At the r²SCAN-L level, a Ta_Cu center in stannite CZGeSe (1 in 8) (remark: doubtful: it includes the strain energy of another functional's geometry) shows a substitution energy of 1.6 eV. At the LDA level, the (110) surface of Mg5Zn [P4/mmm] (8.9 Å film) shows a density of states within about 0.2 eV of the Fermi level of 0.396 states/eV per atom. According to r²SCAN, the (11-20) surface of Co2Pt2Ni3 [R-3m] (3.9 Å film) has a density of states within about 0.2 eV of the Fermi level of 0.932 states/eV per atom and a largest spin moment on one atom of 2.173 μB. According to PET-OMat-S (machine-learned potential), a neutral Vac_Ta center in Ta-Nb compound TaNb6 [I4/mmm] (35-atom cell, Ta-rich) has a formation energy of 2.7 eV.